Simulation summary

At the rev-vdW-DF2 level, HfSnS4 (space group C2/m, monoclinic) shows a volume per atom of 22.8 Å³ per atom. At the PBEsol level, Ir3Zn (space group Pmmm, orthorhombic) shows a volume per atom of 13.9 Å³ per atom.